Calculations on a (100) slab of low cristobalite (SiO2) (12.7 Å thick) with revTPSS yield a calculated VBM–CBM gap of 2.49 eV. Measurements on bulk SiO2 (phase not stated) find a band gap of 9.0 eV (indirect).
Calculations on CoCuSbAs (P3m1) with DFT-PBEsol yield a N(E) within ~0.2 eV of EF of 0.656 states/eV per atom and a mean Fermi speed of 4.557 10⁵ m/s.
Calculations on the neutral lithium self-interstitial in LiPF6 (R-3) (+3% biaxial epitaxial strain on (0001) (ordered-phase indexing), 32-atom simulation cell) with DFT-PBE yield a total spin moment per cell of 1 μ_B and a largest atomic spin magnetic moment of 0.361 μ_B.
With DFT-PBE, we obtain for a NiAs-type RhBi(10-10) slab (7.2 Å thick) an average nearest-neighbour interatomic distance of 2.719 Å, a separation of the film's two opposite outermost atomic planes of 5.731 Å and a shortest interatomic contact of 2.694 Å.
Calculations on a (11-20) slab of merenskyite (PdTe2) (10.1 Å thick) with DFT-PBE (remark: doubtful: it includes the strain energy of another functional's geometry) yield a specific surface energy of 0.60 J m⁻².
With MACE-MPA-0 (machine-learned potential), we obtain for PtNiGe2 (Pmn21) a formation enthalpy of -0.38 eV/atom.
With PET-OMAD-S (machine-learned potential), we obtain for Ti2AuCu (P4mm) a formation enthalpy of -0.33 eV/atom.
With PBE+D3(BJ), we obtain for a nanosheet of CdI2-type MgI2 (3 layers thick) a CBM depth below vacuum of 2.73 eV.